Calculated properties

ωB97M-V/SMD//B3LYP-D4 gives the third intermediate in the aqueous cleavage of the Si-N bond of Si(NH2)2-NH in the ring Si(NH2)2NH(SiH2NH) (a cluster model of silicon nitride) by water (helped by H3PO4) (3 further explicit waters, etchant at 1 mol/L, associative path; at this point: adduct) a Wiberg index of the scissile Si–N bond to the leaving group of 0.42, a q_IAO(central Si) of 1.76 e, a net atomic charge of the leaving N from IAO population analysis of -0.96 e and a WBI of the newly formed Si–O bond of 0.75.
ωB97M-V/SMD//B3LYP-D4 gives the first Si-N hydrolysis intermediate (silicon nitride cluster model Si(NH2)(OH)2-NHSiH3, H3PO4-assisted, aqueous) (3 further explicit waters, etchant at 1 mol/L, associative path; at this point: adduct) a Wiberg index of the scissile Si–N bond to the leaving group of 0.78, a q_IAO(central Si) of 1.81 e and a net atomic charge of the leaving N from IAO population analysis of -1.19 e.